First-principles data

HSE06 ΔSCF on r²SCAN geometries predicts that a F atom occupying an O lattice site complexed with a Ge vacancy in alpha-quartz GeO₂ (charge -1, atom: Ge with 1 F at 1.72 Å and 3 O at 1.74 to 1.75 Å, 1.7 Å from the defect) (remark: such values missed their lab check) has a Ge 2p core-electron binding energy shift (ΔCEBE) relative to the pristine lattice of -0.06 eV.

r²SCAN ΔSCF predicts that a Ge atom occupying a La lattice site complexed with an Y atom occupying a La lattice site in hexagonal La₂O₃ (charge -3, atom: Ge with 2 O at 1.99 to 2.09 Å and 1 La at 3.17 Å, part of the defect) (remark: such values missed their lab check) has a ΔEB(Ge 2p) relative to Ge_La (q = +1) of -2.89 eV, an initial-state component of the Ge 2p XPS chemical shift, referenced to germanium substituting for lanthanum in the +1 charge state of -2.01 eV and a final-state component of the Ge 2p CLS (vs. Ge_La with q = +1) of -0.88 eV.